Within r²SCAN, the F-43m SiGe host with vanadium incorporated at 1.56% of the germanium lattice positions (3.7×10²⁰ cm⁻³) (ordered alloy host at its undoped r2SCAN lattice constants, with a periodic neutral impurity array) (remark: not checked against measurements) is found to have a mean linear lattice strain if the cell were freed of 0.058 %, a linear lattice strain per dopant density of 1.60 Å³ and a calculated change in the band gap from the dopants' lattice strain alone of 0.003 eV.
rocksalt-structured AlN with 8.33% of its cation sites taken by Be and 8.33% by Ti (stress-free, Al40Be4Ti4N48 SQS supercell, one configuration) was studied in PBEsol (remark: the same calculation in r2SCAN+rVV10 missed its lab check), where its energy relative to the wurtzite phase equals 164.3 meV per formula unit.
interstitial H in amorphous In-W-Zn oxide (In:W:Zn = 3:1:2) (mean over O sites bonded to 3 In + 1 Zn) was studied in r²SCAN (remark: a learned potential made the glass; not checked against measurements), where its energy relative to the average O site (charge +1) equals -0.04 eV.
Within ωB97M-V//ωB97X-D3(BJ), the post-reactive complex for HfCl4 + In(CH3)3 → Hf(CH3)Cl3 + In(CH3)2Cl (ligand exchange, gas phase) (spin-zero state) (remark: not checked against measurements) is found to have an enthalpy at 298 K relative to the separated reactants of -73.8 kJ/mol.